Computed values

Calculations on the (010) surface of K5AuCl4 (space group C2/m) (6.7 Å film) with HISS+SOC yield a conduction band minimum below the vacuum level of 1.37 eV.

With BEEF-vdW, we obtain for V₃B₂ (space group P4/mbm) (remark: doubtful: it includes the strain energy of another functional's geometry) a formation energy from the elements of -0.73 eV/atom. When V3B2 (P4/mbm) is measured, the formation enthalpy is -72.6 kcal/mol (298 K).